Crystal; Case; Functional; Remark; Quadrupole coupling C_Q of ⁶⁷Zn [MHz]
amorphous InGaZnO4 (cooled at 270 K/ps); "Zn atom (bonded to 5 O; to 4 O without the defect; 3.49 Å from the defect) at an O vacancy holding one H (charge -1; as H on metal; the missing O was bonded to 1 In and 2 Ga; nearest metals Ga at 1.7 Å, Ga at 1.8 Å, In at 2.5 Å, Ga at 3.4 Å and Zn at 3.4 Å)"; HSE06 on r2SCAN geometries; "such values missed their lab check; a learned potential made the glass; metals trap two of the electrons, and in HSE06 such forms are almost never as stable as charge +1; includes a lasting rearrangement of the glass"; 20.5